Crystal, Symmetry, Theory, Theoretical band-gap energy (incl. SOC) [eV]
orthorhombic ordered Hg₀.₇₅Cd₀.₂₅H, #71, HSE06, 0.00
trigonal Ca₄Ag₃Au₂, #164, r2SCAN, 0.00
monoclinic Pu₂MnSi₂, #12, r2SCAN, 0.00
tetragonal Gd₂PtAl₄Ge₂, #139, r2SCAN, 0.00